* clean Ru(0001) vs. methylated amorphous SiO2 as a proxy for SiOCH, with Si-CH3 and OH densities of 2.8 and 1.4 nm⁻², initial uptake of (1-ethyl-1,4-cyclohexadiene)(ethylbenzene)ruthenium after the inhibitor butylphosphonic acid (100 Pa; a full layer wherever it stays), precursor pressure of 10 Pa: transition-state theory on r²SCAN+rVV10 (no better than guessing on published processes) (remark: this method missed its lab check on sticking probabilities; first steps on ideal surfaces, not a film's selectivity; one patch of a glass that a learned potential made; the limits are for a further step that takes 1 s or no time; the slab may have a lower form; this approach missed its lab check on selectivity; uptake on Ru(0001) may be too low; uptake on SiOCH may be too low) lower limit of log10 of the uptake rate on Ru(0001) over that on SiOCH (150 °C) -59.1, lower limit of log10 of the uptake rate on Ru(0001) over that on SiOCH (250 °C) -47.4, upper limit of log10 of the uptake rate on Ru(0001) over that on SiOCH (150 °C) -56.1, upper limit of log10 of the uptake rate on Ru(0001) over that on SiOCH (250 °C) -42.4